Computed values

formula; case; method; remark; result
N_O defect near the interface between amorphous HfO2 and the amorphous InGaZn4O7 beneath it; at a depth of 0.5 Å in amorphous InGaZn4O7 from interface 1; r2SCAN; "one site in one model; a metastable level in HSE06; the glass itself may hold the carrier; the same calculation in HSE06 missed its lab check"; "transition level above valence band of amorphous InGaZn4O7 (+1/0) 0.71 eV; transition level above valence band of amorphous InGaZn4O7 (0/-1) 0.90 eV"
V_O near the a-Al2O3/a-InGaZn4O7 interface; at a depth of 6.7 Å in amorphous InGaZn4O7 from interface 2, with 1 Ga, 1 In and 1 Zn nearest neighbors; r2SCAN; "one site in one model; the glass itself may hold the carrier; not converged with the cell's size; a lower structure may be missing; the same calculation in HSE06 missed its lab check"; transition level above valence band of amorphous InGaZn4O7 (+2/0) 0.90 eV